First-principles data

compound	space group	theory	contrast of the reflectance between polarisations at 633 nm [points]
NaBa2O	Cmme, orthorhombic	r2SCAN	4